* Ti4CN3 (R-3m): r²SCAN rms Fermi velocity 6.29 10⁵ m/s, intraband plasma frequency for a-axis polarisation 6.44 eV, intraband plasma frequency for b-axis polarisation 6.44 eV, unscreened plasma frequency along c 5.52 eV, ratio of the second-smallest to the smallest plasma frequency 1.2
* ZnGa₃Al₃ (#146): r²SCAN rms Fermi velocity 14.20 10⁵ m/s, intraband plasma frequency for a-axis polarisation 10.71 eV, intraband plasma frequency for b-axis polarisation 10.71 eV, unscreened plasma frequency along c 10.50 eV
* Ti5Sn3 (P63/mcm): r²SCAN rms Fermi velocity 2.20 10⁵ m/s, intraband plasma frequency for a-axis polarisation 1.77 eV, intraband plasma frequency for b-axis polarisation 1.77 eV, unscreened plasma frequency along c 2.58 eV
* YMg₂ (#227): r²SCAN rms Fermi velocity 3.73 10⁵ m/s, intraband plasma frequency for a-axis polarisation 3.77 eV, intraband plasma frequency for b-axis polarisation 3.77 eV, unscreened plasma frequency along c 3.77 eV
* Pd₅Si₃ (#55): r²SCAN rms Fermi velocity 5.21 10⁵ m/s, intraband plasma frequency for a-axis polarisation 4.37 eV, intraband plasma frequency for b-axis polarisation 4.20 eV, unscreened plasma frequency along c 4.37 eV
* Cu₄Be₃Zn (#123): r²SCAN rms Fermi velocity 11.39 10⁵ m/s, intraband plasma frequency for a-axis polarisation 9.00 eV, intraband plasma frequency for b-axis polarisation 9.00 eV, unscreened plasma frequency along c 8.57 eV
* InS (Fm-3m): r²SCAN rms Fermi velocity 8.17 10⁵ m/s, intraband plasma frequency for a-axis polarisation 6.36 eV, intraband plasma frequency for b-axis polarisation 6.36 eV, unscreened plasma frequency along c 6.36 eV
* Ca₂Y (#164): r²SCAN rms Fermi velocity 2.47 10⁵ m/s, intraband plasma frequency for a-axis polarisation 2.22 eV, intraband plasma frequency for b-axis polarisation 2.22 eV, unscreened plasma frequency along c 2.31 eV